Computed values

Within GGA-PBE, the LaPd2In (10-10) surface (P63/mmc) (film thickness 12.0 Å) (remark: doubtful: it includes the strain energy of another functional's geometry) is found to have a surface formation energy of 1.23 J m⁻².
As measured, bulk ZnSiP2 (chalcopyrite, I-42d) has a band gap of 2.1 eV. the chalcopyrite-type ZnSiP2 (110) surface (film thickness 13.4 Å) was studied in GGA-PBE, where its calculated band gap equals 0.90 eV.
Li4ZrTiO6 (C2) was studied in MACE-MPA-0 (machine-learned potential), where its transverse wave speed cT in a polycrystalline solid equals 4.373 km/s and its Debye characteristic temperature from elastic data equals 677.0 K.
Within GGA-PBE, the Heusler TiFe2Sn (110) surface (film thickness 8.4 Å) (remark: doubtful: it includes the strain energy of another functional's geometry) is found to have a surface formation energy of 2.00 J m⁻².
Within PET-OMAD-S (machine-learned potential), Cu6BrCl5 (P31m) is found to have an E_f of -0.39 eV atom⁻¹.
A 2D form of tetradymite-type Sb2SeTe2 (R-3m) (2 monolayers) was studied in HSE, where its E_vac − E_VBM equals 4.89 eV.
CsKF2 (P4/mmm) was studied in PET-MAD-S 1.6+D3(BJ) (machine-learned potential) (remark: without LO-TO splitting), where its ω_max(Γ) equals 217 1/cm.
The point defect Hg_Mg in Mg3ZnTe4 (P-43m) (1 in every 12 substituted) was studied in GGA-PBE, where its lattice parameter a equals 6.436 angstrom, its average of the 4 shortest interatomic distances from the doping site equals 2.872 angstrom and its lattice volume change on a per-atom basis equals 0.383 %.